Calculations on AlIn3P4 [P-43m] with PBE yield an enthalpy of mixing ΔH_mix from the F-43m end members InP and AlP of 10.84 meV atom⁻¹.